Compound & Symmetry & Theory & Result \\
\hline
Zr$_3$NiRh$_2$Al$_3$ intermetallic & No. 189 & DFT (r2SCAN) & resistivity times mean free path along worst axis 52.5 ×10⁻¹⁶ Ω m² \\
BaMg4In & Cmcm & DFT (r2SCAN) & resistivity times mean free path along worst axis 29.8 ×10⁻¹⁶ Ω m² \\
Fe$_2$Ga intermetallic & No. 62 & DFT (r2SCAN) & resistivity times mean free path along worst axis 15.3 ×10⁻¹⁶ Ω m²; spin polarisation of current 75 % \\
Sr4Ca3Zn2 & C2/m & DFT (r2SCAN) & resistivity times mean free path along worst axis 42.1 ×10⁻¹⁶ Ω m²; spin polarisation of current -22 % \\
Zr$_8$NiCu$_3$ intermetallic & No. 123 & DFT (r2SCAN) & resistivity times mean free path along worst axis 30.7 ×10⁻¹⁶ Ω m² \\
lithium silver bromide (LiAgBr$_3$) & No. 9 & r2SCAN+rVV10 & resistivity times mean free path along worst axis 73.0 ×10⁻¹⁶ Ω m² \\
rhodium zinc silicide (Rh$_5$Zn$_4$Si) & No. 123 & DFT (r2SCAN) & resistivity times mean free path along worst axis 25.1 ×10⁻¹⁶ Ω m² \\
BaPd$_2$Zn$_2$ intermetallic & No. 70 & DFT (r2SCAN) & resistivity times mean free path along worst axis 35.4 ×10⁻¹⁶ Ω m² \\